## rhombohedral Fe₂PtNi in No. 166
PBEsol results
average DOS within approximately ±0.2 eV of the Fermi level: 0.892 states/eV per atom
average vF: 3.442 10⁵ m/s
spin polarisation near the Fermi level: -58.87 %
polycrystalline shear modulus in the Voigt-Reuss-Hill approximation: 96.12 GPa
polycrystalline Young's modulus (Hill): 251.7 GPa
c11: 381.3 GPa

## trigonal CaScPt₂Ga₂ in No. 164
r²SCAN results
average DOS within approximately ±0.2 eV of the Fermi level: 0.524 states/eV per atom

## hexagonal AuGa in No. 194
r²SCAN results
average DOS within approximately ±0.2 eV of the Fermi level: 0.320 states/eV per atom
average vF: 11.10 10⁵ m/s

## (100) monoclinic CrFe₂Pd₈ surface in No. 12, 13.2 Å film
r2SCAN+rVV10 results
remark: not the ground state
average DOS within approximately ±0.2 eV of the Fermi level: 0.820 states/eV per atom
spin polarisation near the Fermi level: -1.22 %
largest local magnetic moment (spin contribution): 3.596 Bohr magnetons

## CoPt2Al4 in R-3m
LDA (VWN) results
remark: doubtful: the average over energy may be far from the value at the Fermi level itself, and can even change the other way
average DOS within approximately ±0.2 eV of the Fermi level: 0.192 states/eV per atom

## PtCu8 in I4/mmm, (001) surface, 3.6 Å film
r²SCAN results
remark: doubtful
average DOS within approximately ±0.2 eV of the Fermi level: 0.311 states/eV per atom

## Y4Zn3Al in R-3m, (10-10) surface, 4.3 Å film
HSE06 results
average DOS within approximately ±0.2 eV of the Fermi level: 0.878 states/eV per atom

## (100) orthorhombic Sr₂Au₂Al surface in No. 43, 10.8 Å film
PBEsol results
average DOS within approximately ±0.2 eV of the Fermi level: 0.507 states/eV per atom